When Ti4C3Sb [R-3m] is calculated with PET-OMAD-S (machine-learned potential), the B_0 is 176 GPa.
When InCu₂BSe₄ [Ama2] is calculated with PET-OMat-S (machine-learned potential), the B_0 is 63 GPa.
We ran MACE-MPA-0 (machine-learned potential) on Ca₂TaTiO₆ (calcium tantalum titanium oxide) [R3] and found that its B_0 is 158 GPa.
When Ti2Cu3Ru [Cmmm] is calculated with r²SCAN, the B_0 is 165 GPa.